Calculated properties

When Rb2ZnH4 (rubidium zinc hydride) (Pnma) is calculated with r2SCAN, the bulk modulus B_0 is 17 GPa.
We ran r2SCAN on LaTaN2 (lanthanum tantalum nitride) (Pnma) and found that its bulk modulus B_0 is 209 GPa.
When Ca2Pd4Ge3Si (P-4m2) is calculated with r2SCAN, the bulk modulus B_0 is 101 GPa.
When C16H24CoKO10 (R3) is calculated with r²SCAN+rVV10, the bulk modulus B_0 is 12 GPa.
We ran r2SCAN on LiSr2Ge3 (lithium strontium germanide) (Fmmm) and found that its bulk modulus B_0 is 44 GPa.
We ran r2SCAN on the Y-Ni-In compound Y3NiIn5 (P-62m) and found that its bulk modulus B_0 is 74 GPa.
We ran r²SCAN+rVV10 on Mo2Te3Se (Pm) and found that its bulk modulus B_0 is 39 GPa.
When Zn2GeSe4 (I-42m) is calculated with r2SCAN, the bulk modulus B_0 is 41 GPa.
We ran r2SCAN on the Y-Ir-Cu-Al compound Y3IrCu2Al3 (P-62m) and found that its bulk modulus B_0 is 94 GPa.
When Zn(NO3)2 (R-3) is calculated with r2SCAN, the bulk modulus B_0 is 45 GPa.
We ran r²SCAN+U on Y2Ni2O7 (yttrium nickel oxide) (Fd-3m) and found that its bulk modulus B_0 is 207 GPa.
We ran r2SCAN on ilmenite NaBiO3 and found that its bulk modulus B_0 is 68 GPa.
When YBi3V4O16 (yttrium bismuth vanadium oxide) (C222) is calculated with r2SCAN, the bulk modulus B_0 is 128 GPa.
When Sr2BN2F (Pnma) is calculated with r2SCAN, the bulk modulus B_0 is 73 GPa.
We ran r2SCAN on the Mg-Pd-Ga compound Mg2Pd2Ga3 (C2/m) and found that its bulk modulus B_0 is 93 GPa.
We ran r2SCAN on Ni5SiB (P4/mmm) and found that its bulk modulus B_0 is 243 GPa.
We ran r2SCAN on Ga7S10 (gallium sulfide) (R32) and found that its bulk modulus B_0 is 27 GPa.
When the Na-Zn compound NaZn13 (Fm-3c) is calculated with r2SCAN, the bulk modulus B_0 is 80 GPa.
We ran r²SCAN+U on BaVO3 (Cm) and found that its bulk modulus B_0 is 116 GPa.
When the Zr-Au-Zn compound ZrAuZn3 (P21/m) is calculated with r2SCAN, the bulk modulus B_0 is 123 GPa.
When double perovskite Ba2InNbO6 is calculated with r2SCAN, the bulk modulus B_0 is 157 GPa.
We ran r²SCAN+rVV10 on Pd2Se3S (C2/m) and found that its bulk modulus B_0 is 60 GPa.
We ran r2SCAN on the Fe-Ni compound Fe5Ni4 (I4/mmm) and found that its bulk modulus B_0 is 191 GPa.
When FeSc2TiO6 (iron scandium titanium oxide) (P1) is calculated with r²SCAN+U, the bulk modulus B_0 is 182 GPa.
We ran r2SCAN on TbMoO4Br (P-1) and found that its bulk modulus B_0 is 56 GPa.
We ran r2SCAN on Co2CrS4 (cobalt chromium sulfide) (Imma) and found that its bulk modulus B_0 is 99 GPa.
When SrPd3 (R-3m) is calculated with r2SCAN, the bulk modulus B_0 is 104 GPa.
When Ti2Co2IrPtAl2 (P-4m2) is calculated with r2SCAN, the bulk modulus B_0 is 199 GPa.
We ran r²SCAN+rVV10 on C4H11BBrF4N (P21/m) and found that its bulk modulus B_0 is 17 GPa.
We ran r²SCAN+U on Y2MnCrO6 (P21/c) and found that its bulk modulus B_0 is 193 GPa.
We ran r2SCAN on YNbCo4B4 (P4/mmm) and found that its bulk modulus B_0 is 199 GPa.
When Ba2PF (P3m1) is calculated with r²SCAN+rVV10, the bulk modulus B_0 is 30 GPa.